Calculated properties

Compound	Symmetry	Case	Functional	Remark	Electron work function [eV]
(100) marcasite RuP2 surface	-	film 7.7 angstroms in thickness	PBE+D2	-	4.9
ZrB2	-	(11-20) film, about 9 Å thick, with Ti for the outermost Zr	PBE	-	4.5
(010) intermetallic Zr2NiZnAl2 surface	No. 12	film 7.6 angstroms in thickness	PBEsol	-	4.1
ordered GaTe0.5Se0.5	-	antimony incorporated on the tellurium sublattice in a sheet, +0.5% in-plane biaxial strain, 25% Sb doping	PBE	doubtful	5.6
(11-20) intermetallic AgCuAl2 surface	No. 160	film 5.8 angstroms in thickness	PBEsol	-	4.1
Co2NiSi6 (cobalt nickel silicide)	No. 164	(11-20) facet, film 5.6 angstroms in thickness	LDA	-	5.0
YCl (yttrium chloride)	No. 166	2D sheet, 3 monolayers	rev-vdW-DF2	-	5.0
PbZrS2F2	No. 99	2D sheet, 3 monolayers	PBE+D3(BJ)	doubtful	6.7